DFT results

Mn single atom on defective free-standing 1H-WSe₂ monolayer with a four-atom vacancy (1 W + 3 neighbouring Se) cut from the upper side, adsorption minimum, atom coming from beneath the sheet; r2SCAN+rVV10; Bader charge of Mn: 0.79 e; Hirshfeld moment of Mn: 3.63 μB; net spin moment: 3 μB; shortest Mn-Se distance: 2.40 Å; shortest Mn-W distance: 2.89 Å
IrAl in Pm3̄m, cubic, Mn substituting for Ir at the (110) antiphase boundary, R = 1/2[11̄1], after in-plane sliding away from the ideal structure; r2SCAN (remark: a structure wasn't relaxed in its final electronic state); Bader charge of Mn (on the site nearest the fault plane): 0.12 e; distance from Mn to its nearest atom (on the site nearest the fault plane): 2.597 Å; Bader charge of Mn (far from the fault): -1.15 e; distance from Mn to its nearest atom (far from the fault): 2.513 Å; relaxation volume (far from the fault): -3.9 Å³
dimolybdenum nitride (Mo₂N) in I4₁/amd, tetragonal, Mn diffusing interstitially; r2SCAN; Bader charge of Mn (at the transition state): 0.26 e; magnetic moment of Mn (at the transition state): 1.55 μB; relaxation volume (at the transition state): 15.1 Å³; shortest Mn-N distance (at the transition state): 2.04 Å; shortest Mn-Mo distance (at the transition state): 2.13 Å
molybdenum (Mo) in Im3̄m, cubic, Mn_Mo at the unstable stacking fault along the 1/2[11̄1] slip path on (110); r2SCAN; Bader charge of Mn (on the site nearest the fault plane): 0.22 e; distance from Mn to its nearest atom (on the site nearest the fault plane): 2.704 Å; Bader charge of Mn (far from the fault): 0.26 e; distance from Mn to its nearest atom (far from the fault): 2.745 Å; relaxation volume (far from the fault): -1.7 Å³